First-principles data

EuInN [P4/nmm] was studied in r²SCAN, where its shear modulus μ equals 45 GPa and its Young's modulus (Y) equals 113 GPa.
Within r²SCAN+D4, Ge2Te3 [C2/m] is found to have a shear modulus μ of 5 GPa and a Young's modulus (Y) of 13 GPa.